Computed values

With DFT (r2SCAN), we obtain for an O atom (bonded to 2 In and 2 Zn; 3.09 Å from the defect) at an O vacancy (charge +2; the missing O was bonded to 4 Zn; nearest metals Zn at 2.5 Å, Zn at 2.6 Å, Zn at 2.6 Å, Zn at 2.9 Å and Zn at 3.0 Å) in a-In–Ga–Zn–O with cation ratio In:Ga:Zn = 5:1:6 (remark: not checked against measurements; a learned potential made the glass; without the cell's charged background, about 0.2 eV higher per unit of positive charge; with the core hole its sign may differ) an initial-state ΔBE(O 1s) vs. the O mean in the defect-free film of 0.28 eV and an initial-state O 1s core-level binding energy shift relative to the same atom in the defect-free structure of 0.20 eV.
With r2SCAN+rVV10, we obtain for the band of the bend of OH bonded to two Al (mixed with the Mo-O stretch of O bonded to Al and Mo; the 2nd highest in wavenumber of 4 such; one mode per cell) at the reacting site after the step O-H* + MoCl5 → O-MoCl4* + HCl on hydroxyl-terminated α-Al₂O₃(0001) (15.3 μ-OH/nm²) (simulation cell of 1.4 nm²) (remark: such values missed their lab check in r2SCAN+rVV10; the product may have lower forms) a harmonic normal-mode frequency of 928 cm^-1.
With hybrid DFT (HSE06), we obtain for Ge on Y's site next to Si on Y's site in cubic Y2O3 (space group Ia-3) (charge +1, spin 1/2, on the Y site with 6 O at a mean 2.28 Å and the Y site with 6 O at a mean 2.28 Å, about C1 symmetry, nucleus: O with 3 Y at 2.17 to 2.24 Å, 2.59 Å from the atom with the most spin, the lower in isotropic coupling's size of 2 such) (remark: this charge is never the stable one) a ¹⁷O Fermi contact term of -39.7 MHz, an A_dip(¹⁷O) (A∥ = A_iso + 2A_dip) of -9.63 MHz, a ¹⁷O CQ of -1.82 MHz, a η of 0.13, a ∫(ρ↑ − ρ↓) dV over the atom's Voronoi cell of 0.073 electrons and a Ns↑ − Ns↓ in the atom's PAW sphere of 0.005 electrons.
With DFT (PBEsol), we obtain for Co diffusion along the Σ7 (0001) twist grain boundary in hcp Ru (remark: the same calculation in r2SCAN missed its lab check) a migration barrier of the Co_Ru–V_Ru complex in the [3-1-20] direction of 1.73 eV and a migration barrier of the Co_Ru–V_Ru complex in the [-15-40] direction of 1.73 eV.